r²SCAN+D3(BJ) run on HgIn [R-3m, #166], Sn substituting for In, +2.4% (0001) epitaxial strain, dopant fraction 1/16 finished: near-Fermi-level density of states (DOS, window half-width ≈ 0.4 eV) = 0.414 states/eV per atom
DFT (LDA) run on In4Sn3Pb [I-42m], Al substituting for Pb, 1 in 4 finished: near-Fermi-level density of states (DOS, window half-width ≈ 0.4 eV) = 0.553 states/eV per atom
DFT-PBEsol run on Ta3TiZn2Si2 [Fmm2, #42] finished: near-Fermi-level density of states (DOS, window half-width ≈ 0.4 eV) = 0.459 states/eV per atom
DFT (LDA) run on Hf2Si [I4/mcm, #140], neutral Si vacancy, supercell of 24 atoms finished: near-Fermi-level density of states (DOS, window half-width ≈ 0.4 eV) = 0.547 states/eV per atom
DFT-PBEsol run on orthorhombic PdSi, neutral Pd vacancy, supercell of 32 atoms finished: near-Fermi-level density of states (DOS, window half-width ≈ 0.4 eV) = 0.267 states/eV per atom
LAK run on Zr2InC MAX phase finished: near-Fermi-level density of states (DOS, window half-width ≈ 0.4 eV) = 0.276 states/eV per atom
DFT-PBE run on Co2NiSi6 [P-3m1], Sb substituting for Si (next to 1 Co and 3 Ni), 1 in 24 finished: near-Fermi-level density of states (DOS, window half-width ≈ 0.4 eV) = 0.223 states/eV per atom
DFT (LDA) run on GeSi3C3Sn [P3m1] finished: near-Fermi-level density of states (DOS, window half-width ≈ 0.4 eV) = 0.136 states/eV per atom